Q: What does rev-vdW-DF2 give for the lead zinc oxide PbZnO2 (P4mm) (using the SnZnO2 cell parameters)?
A: The mean distance to the closest neighbouring atom is 2.078 Å and the ⟨dNN⟩ (Pb site, 4-fold coordination) is 2.326 Å.

Q: What does PBE give for C7 Ge1 Si6 (R3m) (ε = +1% along [11-20], all other strain components zero)?
A: The mean distance to the closest neighbouring atom is 1.904 Å, the distance from carbon to the closest atom in its first coordination shell is 1.885 Å and the longest C–neighbour distance in the first coordination sphere is 2.006 Å.

Task: estimate the r²SCAN result for CsPbBrCl2 perovskite (P4/mmm) (under biaxial strain of -3% in the (100) plane, other dimensions fixed).
Answer: mean distance to the closest neighbouring atom 3.033 Å, distance from chlorine to the closest atom in its first coordination shell 2.747 Å and longest Cl–neighbour distance in the first coordination sphere 2.832 Å

Q: What does PBEsol give for Pb7S4Se3 (R-3m) (-3% uniaxial strain along [11-20], other dimensions held)?
A: The mean distance to the closest neighbouring atom is 2.933 Å, the distance from sulfur to the closest atom in its first coordination shell is 2.908 Å and the longest S–neighbour distance in the first coordination sphere is 2.962 Å.

Task: estimate the PBEsol result for intermetallic Ru2NiAl3 (Cmmm) (under biaxial strain of +1.5% in the (001) plane, other dimensions fixed).
Answer: mean distance to the closest neighbouring atom 2.544 Å, distance from ruthenium to the closest atom in its first coordination shell 2.516 Å and longest Ru–neighbour distance in the first coordination sphere 3.052 Å

Q: What does PBEsol give for IrCo7 (P-6m2) (+3% biaxial strain in the (0001) plane, other dimensions held)?
A: The mean distance to the closest neighbouring atom is 2.477 Å, the distance from iridium to the closest atom in its first coordination shell is 2.606 Å and the longest Ir–neighbour distance in the first coordination sphere is 2.610 Å.

Q: What does PBE+D3(BJ) give for S2 Se2 Sn1 Zr1 (P2/m) (under biaxial strain of +3% in the (100) plane, other dimensions fixed)?
A: The mean distance to the closest neighbouring atom is 2.644 Å, the distance from selenium to the closest atom in its first coordination shell is 2.707 Å and the longest Se–neighbour distance in the first coordination sphere is 2.769 Å.

Task: estimate the PBE result for the manganese cadmium oxide MnCdO2 (P4/mmm) (using the MgCdO2 cell parameters).
Answer: mean distance to the closest neighbouring atom 2.290 Å and ⟨dNN⟩ (Mn site, 6-fold coordination) 2.291 Å

Task: estimate the r²SCAN result for ordered Sn0.5Ge0.5O2 (P2/c) (under biaxial strain of -3.6% in the (100) plane, other dimensions fixed).
Answer: mean distance to the closest neighbouring atom 1.856 Å, distance from oxygen to the closest atom in its first coordination shell 1.808 Å and longest O–neighbour distance in the first coordination sphere 2.086 Å

Q: What does PBEsol give for the cesium potassium tin fluoride CsKSnF6 (P3m1) (using the CsRbSnF6 cell parameters)?
A: The mean distance to the closest neighbouring atom is 2.203 Å and the ⟨dNN⟩ (K site, 12-fold coordination) is 3.128 Å.

Task: estimate the r²SCAN+D3(BJ) result for C5 Ge2 Si5 (Cm) (+2.25% shear, axes [010] and [100]).
Answer: mean distance to the closest neighbouring atom 1.827 Å, distance from germanium to the closest atom in its first coordination shell 1.896 Å and longest Ge–neighbour distance in the first coordination sphere 2.967 Å

Q: What does PBE give for ordered Ge1.5Si1.5N4 (Cc) (under biaxial strain of +2.4% in the (001) plane, other dimensions fixed)?
A: The mean distance to the closest neighbouring atom is 1.796 Å, the distance from nitrogen to the closest atom in its first coordination shell is 1.763 Å and the longest N–neighbour distance in the first coordination sphere is 1.912 Å.